Calculated properties

* L12 Al₃Ti, substitutional Ge on the Al site (Ge_Al), on 1 of 24 sublattice sites: BLYP density of states N(E) averaged over approximately EF ± 0.4 eV 0.563 states/eV per atom
* Ag₃AuSc₂ in No. 99, substitutional Zr on the Sc site (Zr_Sc) (next to 9 Ag and 1 Au), on 1 of 8 sublattice sites: DFT (PBEsol) density of states N(E) averaged over approximately EF ± 0.4 eV 0.396 states/eV per atom
* SiTe in No. 164: DFT (r2SCAN) density of states N(E) averaged over approximately EF ± 0.4 eV 0.210 states/eV per atom
* CrGaNi₁₄ in No. 123, neutral Ni monovacancy (V_Ni) (site 1 of 5), supercell of 32 atoms: mBEEF density of states N(E) averaged over approximately EF ± 0.4 eV 0.946 states/eV per atom, spin polarisation near the Fermi level -36.64 %, net spin magnetisation per cell 21.82 μB, maximum local spin moment 2.899 μB
* Al₄Ta₂Zr in No. 139, neutral Ta monovacancy (V_Ta), supercell of 28 atoms: r²SCAN+SOC density of states N(E) averaged over approximately EF ± 0.4 eV 0.457 states/eV per atom
* CoVZr in No. 74: r²SCAN-L density of states N(E) averaged over approximately EF ± 0.4 eV 1.092 states/eV per atom
* Al₄HfSc in No. 216, neutral Hf monovacancy (V_Hf), supercell of 48 atoms: r²SCAN+SOC density of states N(E) averaged over approximately EF ± 0.4 eV 0.406 states/eV per atom
* ordered Sr₀.₂₅Ca₀.₇₅Mg in No. 123, neutral Sr on the Mg site (Sr_Mg), supercell of 32 atoms: OFR2 density of states N(E) averaged over approximately EF ± 0.4 eV 0.855 states/eV per atom
* Sc2IrCrO8 in Cmmm, neutral Cr-on-Sc antisite, 24-atom cell: DFT (r2SCAN) (remark: doubtful) density of states N(E) averaged over approximately EF ± 0.4 eV 0.376 states/eV per atom, spin polarisation near the Fermi level 55.16 %, net spin magnetisation per cell 5.001 μB, maximum local spin moment 1.989 μB
* AgZr₂ in No. 139, substitutional Pb on the Ag site (Pb_Ag), on 1 of 9 sublattice sites: DFT (r2SCAN) density of states N(E) averaged over approximately EF ± 0.4 eV 0.696 states/eV per atom
* AlAu₂Fe₇Zr₂ in No. 35, dopants on nearby sites: HISS (remark: doubtful: the cells may be in different spin or electronic states, so their differences needn't come from the stated change) density of states N(E) averaged over approximately EF ± 0.4 eV 0.317 states/eV per atom, spin polarisation near the Fermi level -11.33 %, net spin magnetisation per cell 36.73 μB, maximum local spin moment 3.201 μB
* CuSb₃Ti₂ in No. 115, substitutional Sn on the Sb site (Sn_Sb) (5-fold site), on 1 of 12 sublattice sites: DFT-LDA density of states N(E) averaged over approximately EF ± 0.4 eV 0.765 states/eV per atom
* MgPd₄Pt₄ in No. 139: DFT (PBEsol) density of states N(E) averaged over approximately EF ± 0.4 eV 1.040 states/eV per atom
* AlB₁₀Ta₄ in No. 191, substitutional Ti on the Ta site (Ti_Ta) (site 1 of 2), 25% Ti-doped: DFT (r2SCAN) density of states N(E) averaged over approximately EF ± 0.4 eV 0.199 states/eV per atom
* NbV₂ in No. 227, substitutional Mo on the Nb site (Mo_Nb), on 1 of 8 sublattice sites: MS-B86bl density of states N(E) averaged over approximately EF ± 0.4 eV 1.200 states/eV per atom
* Fe₂Ge₃Mn₃ in No. 193: hybrid DFT (HSE06) density of states N(E) averaged over approximately EF ± 0.4 eV 0.269 states/eV per atom, spin polarisation near the Fermi level -27.08 %, maximum local spin moment 3.689 μB